Computed values

BaHgSe2 (Pmc21) by r2SCAN+rVV10 => bulk modulus 37 GPa